Simulation summary

With r2SCAN-D4//ωB97X-D3(BJ), we obtain for the gas-phase dissociative electron attachment e⁻ + Hf(SiH3)(OMe)3 → Hf(OMe)3⁻ + SiH3 (remark: not checked against measurements) a thermochemical threshold energy at 0 K of 2.50 eV. With harmonic transition-state theory on RPBE//rev-vdW-DF2, we obtain for SiBrN(CH3)2* dissociation to N(CH3)2* + SiBr* on Si-terminated WSi2(112) (tetragonal phase) a log10 of the forward rate constant in s⁻¹ (200 °C) of 12.9, a log10 of the forward rate constant in s⁻¹ (300 °C) of 12.9, a log10 of the forward rate constant in s⁻¹ (400 °C) of 13.0 and a log10 of the backward rate constant in s⁻¹ (300 °C, per site at unit coverages) of 8.3. With ωB97X-D3(BJ), we obtain for gaseous NBr⁺ (doublet, cation of: nitrogen monobromide) a N-Br distance of 1.641 Å. Calculations on Hf0.5Zr0.5O2 (Pca2₁) doped with Ge at 6.25% of the cation sublattice (stress-free, one quasi-random Hf15Zr15Ge2O64 cell, single domain, axis 1 the long one and 3 along the polarization as counted from fluorite) with LDA (remark: not checked against measurements; uncertain, as one strain is very soft) yield a piezoelectric constant d33 of -2.7 pm/V, a piezoelectric constant d31 of -3.4 pm/V, a piezoelectric constant d32 of -2.2 pm/V, a piezoelectric constant d15 of -3.8 pm/V and a piezoelectric constant d24 of 10.8 pm/V.